{"formula": "orthorhombic LaInSnGe", "sg": "Pmmm, No. 47", "xc": "DFT-r2SCAN", "real part of the dielectric function at 633 nm": -15, "imaginary part of the dielectric constant at a wavelength of 633 nm": 19}
{"formula": "monoclinic Au2SbP2", "sg": "C2/m, No. 12", "xc": "DFT-r2SCAN", "real part of the dielectric function at 633 nm": 8.1, "imaginary part of the dielectric constant at a wavelength of 633 nm": 24}